Formula & Symmetry & System & Theory & Formation energy [eV/atom] \\
\hline
Pb₂SnSe₄ & Ama2, orthorhombic & - & MACE-MPA-0 (machine-learned potential) & -0.5 \\
Si₃C₂Ge & Cm, monoclinic & - & r2SCAN & 0.2 \\
Bi₃SbS₆ & - & 2D sheet & PBE & -0.3 \\
Ca₂ZrSnO₆ & P4/mmm, tetragonal & - & PBEsol & -2.7 \\